With PBEsol, we obtain for Si: the Si(001) surface with 1 As, 2 P and 2 H added, structure 01b88a an energy from the start of -0.05 eV.

Calculations on ZrO2: monoclinic ZrO2 with 1 N and 3 H added, and 2 O removed, in charge state +2, structure b7592f with PBEsol yield an energy from the start of -4.35 eV.

Calculations on SiC: 4H-SiC with 2 N and 1 Si added, structure df7b5d with PBEsol yield an energy from the start of -0.81 eV.

With PBEsol, we obtain for Al2O3: α-Al2O3 with 1 C, 1 Mg and 2 H added, and 2 Al removed, in charge state +2, structure 8ee894 an energy from the start of -8.42 eV.

With PBEsol, we obtain for SiO2: α-quartz with 3 C and 1 H added, and 3 Si removed, in charge state +1, structure 706e89 an energy from the start of -7.99 eV.

With PBEsol, we obtain for HfO2: the (−111) surface of monoclinic HfO2 with 1 N and 3 H added, and 2 O removed, structure 9247f9 an energy from the start of -1.34 eV.

Calculations on MoS2: monolayer MoS2 with 1 Cl, 1 N and 1 H added, and 1 S removed, structure d38a99 with PBEsol yield an energy from the start of -1.36 eV.

Calculations on AlN: AlN with 1 Ge, 1 O and 1 H added, and 1 Al and 2 N removed, structure 708ad9 with DFT (r2SCAN) yield an energy from the start of -1.37 eV.

Calculations on InP: InP with 1 Mg, 1 P and 1 Zn added, and 2 In removed, in charge state −1, structure e94a65 with PBEsol yield an energy from the start of -1.65 eV.

Calculations on BN: monolayer hexagonal BN with 3 C and 1 O added, and 3 B removed, structure c0d05a with PBEsol yield an energy from the start of -3.31 eV.

With PBEsol, we obtain for GaN: GaN with 1 Mg and 1 Zn added, and 2 Ga and 1 N removed, structure 1935e1 an energy from the start of -1.06 eV.

Calculations on Ge: germanium with 2 O and 1 Si added, structure 3b9005 with PBEsol yield an energy from the start of -1.92 eV.